[PET-OMat-S (machine-learned potential)] intermetallic LaPdIn₄ (Cmcm): bulk modulus = 63 GPa
[r2SCAN meta-GGA] intermetallic Rh₃Sn (Fmmm): bulk modulus = 224 GPa
[DFT (PBEsol)] intermetallic TiAgAl₂ (I4̄m2): bulk modulus = 114 GPa
[Stillinger-Weber (force field)] ordered Cd₀.₈Hg₀.₂S₀.₂Se₀.₈ (Imm2): bulk modulus = 55 GPa
[MACE-MPA-0 (machine-learned potential)] intermetallic SrMg₆In₂ (P4/mmm): bulk modulus = 34 GPa
[SG4] ordered Mo₀.₇₅W₀.₂₅ (Fm3̄m): bulk modulus = 292 GPa
[DFT (PBEsol)] intermetallic CoPt₆Ni₅ (Cmmm): bulk modulus = 253 GPa
[DFT (PBEsol)] Cd4SeSPo2 (I-4): bulk modulus = 45 GPa
[r2SCAN meta-GGA] AgHg3BiO6 (R-3c) (remark: doubtful: the cell is unstable against strain in DFT): bulk modulus = 55 GPa
[r2SCAN meta-GGA] ordered Sn₀.₂₅Si₀.₅Ge₀.₂₅Se₂ (C2): bulk modulus = 20 GPa
[PET-OMAD-S (machine-learned potential)] K2Na2CuPdS4 (Cm): bulk modulus = 36 GPa
[HISS] Hf3UN4 (Pm-3m): bulk modulus = 281 GPa